Simulation summary

a-HfO2 (6.7 OH/nm²), reaction C4H7O2* + H2O → nPrCOOH + OH* at a full inhibitor layer of butanoic acid (bound by nPrCOOH + OH* → C4H7O2* + H2O; 5.0 per nm²), 1.19 nm² supercell, gas pressure 10 Pa by transition-state theory on ωB97M-V//r²SCAN+rVV10 (remark: r2SCAN+rVV10 missed its lab check on layers' densities and losses; one patch of a glass that a learned potential made; the products lie above the transition state; the saddle covers only an earlier part of the step; the saddle may be that of another motion; the top comes before the co-reactant splits; with estimated vibrations) -> log10 of the reactive uptake coefficient at 250 °C -10.5